At the r2SCAN level, BaAg$_{2}$CrS$_{4}$ in I$\bar{4}$2m shows a field gradient Vzz (Ag) of 10.7 ×10²¹ V/m², a field gradient's asymmetry (Ag) of 0.00, a field gradient Vzz (Ba) of -1.85 ×10²¹ V/m², a field gradient's asymmetry (Ba) of 0.00, a quadrupole coupling size (Ba) of 10.6 MHz and a highest NQR line (Ba) of 5.28 MHz.

According to r2SCAN, Nd2SiO5 in P21/c has a field gradient Vzz (Si) of -2.32 ×10²¹ V/m² and a field gradient's asymmetry (Si) of 0.98.